Calculated properties

| Formula | Space group | Case | Theory | Remark | Result |
|---|---|---|---|---|---|
| clean Ru(0001) | - | C atom (bonded to 2 H, C and Si) of intact adsorbed (3-aminopropyl)triethoxysilane, at a coverage of 0.63/nm² | RPBE ΔSCF on r2SCAN+rVV10 geometries | its lab check passed, but had no case like this | C 1s BE (vs. EF, one-point calibration to experiment) 284.51 eV |
| zinc-blende ZnS | #216 | Pt_Zn | r2SCAN | the spin is unsure | number of unpaired electrons (q = 0) 2; number of unpaired electrons (q = -1) 1; number of unpaired electrons (q = -2) 0.0; m_loc(Pt), q = 0, PAW-sphere projection 0.97 Bohr magnetons; m_loc(Pt), q = -1, PAW-sphere projection 0.53 Bohr magnetons |
| β-gallium(III) oxide | - | C_i | DD-RSH-CAM | a lower state may be missing; a charge may not be stable; this method missed its lab check on levels | ZPL for capture of a valence-band hole (initial charge state -1) 4.80 eV; Franck–Condon shift for hole capture at charge -1 1.92 eV; average phonon energy ⟨ħω⟩ for hole trapping at a defect of charge -1 78 meV; crossing-point barrier for nonradiative multiphonon hole capture by the center in charge state -1 1.08 eV; Eem (radiative h⁺ capture, initial charge -1) 2.88 eV; PL FWHM (300 K, hole capture, initial charge -1) 0.96 eV |
| hydroxylated hexagonal La2O3(0001) with 10.0 × 10¹⁴ OH per cm² | - | band of the antisymmetric La-O stretch of O bonded to three La and Mo (mixed with the bend of OH bonded to three La; skeletal bend at Mo bonded to Cl and four O; one mode per cell) at the reacting site after the step O-H* + MoO2Cl2 → O-MoO2Cl* + HCl, A_cell = 1.2 nm² | r2SCAN+rVV10 | such values missed their lab check in r2SCAN+rVV10; one of several forms of this termination; the product may have lower forms; less sure, as it couples to atoms that were held | harmonic wavenumber 456 cm-1 |